DFT results

TASK run on N_O-H complex near the a-Al2O3/a-InGaZn4O7 interface, at a depth of 0.3 Å in amorphous Al2O3 from interface 1 (remark: one site in one model; shallow levels aren't counted; a charge that is stable in HSE06 wasn't tried in r2SCAN) finished: stable charge with the Fermi level at the VBM of amorphous InGaZn4O7 = 1 e, stable charge with the Fermi level at the CBM of amorphous InGaZn4O7 = 0.00 e
TASK run on O-site N near the a-HfO2/a-InGaZn4O7 interface, d = 0.7 Å from interface 2 into a-HfO2, local coordination 3 × Hf (remark: one site in one model; shallow levels aren't counted; the defect moves or rebonds away from this site; includes a wider rearrangement of the stack; a more oxidized form may be more stable; its depth differs with its charge) finished: stable charge with the Fermi level at the VBM of amorphous InGaZn4O7 = 5 e, stable charge with the Fermi level at the CBM of amorphous InGaZn4O7 = -1 e